Simulation summary

Crystal; Case; Theory; Remark; Energy difference ΔE relative to the polar phase [meV per 4-atom cell]
an SnS-type monolayer of SiGeTe2 (Si and Te above, Ge and Te below); in a form with the polar displacement along the diagonal, on its own relaxed lattice; r2SCAN meta-GGA; "not checked against measurements; the gap closes away from the polar form, so it's sensitive to the k-mesh; the gap closes, so it's sensitive to the k-mesh"; 41.12
an SnS-type monolayer of PbGeSSe (Ge and S above, Pb and Se below); in a form with no polar shift, on its own relaxed lattice; DFT-LDA; not checked against measurements; 165.33
SnS-type SnGeS₂ monolayer, GeS side up and SnS side down; polar distortion turned 90° onto the zigzag axis, polar-phase cell; DFT (PBEsol); not checked against measurements; 76.09
SnS-type SnSiS₂ monolayer, SiS side up and SnS side down; in a form with the cell's two metals shifted opposite ways, on the polar form's lattice; r2SCAN+rVV10; "not checked against measurements; the gap closes away from the polar form, so it's sensitive to the k-mesh"; 248.85
an SnS-type monolayer of PbGeS2 (Ge and S above, Pb and S below); in a form that is relaxed from a start with the two planes slid opposite ways, and the metals close together between the chalcogens, on the polar form's lattice; DFT-LDA; not checked against measurements; 387.32